First-principles data

formula  symmetry  functional  remark  result
triclinic RbCdPBr3Cl3  No. 1  DFT-HSE06  doubtful: it includes the strain energy of another functional's geometry  ΔH_f -1.00 eV atom⁻¹
PdNi3Si2  P4mm  DFT-PBEsol  -  elastic stiffness constant C33 370.0 GPa; elastic stiffness constant C44 62.63 GPa; isotropically averaged Drude plasma energy 3.429 eV; intraband plasma frequency ω_p (E ∥ ab) 3.547 eV; c-axis unscreened plasma energy 3.181 eV; direction-averaged resistivity scaling figure of merit (ρ_0λ) 25.55 10⁻¹⁶ Ω m²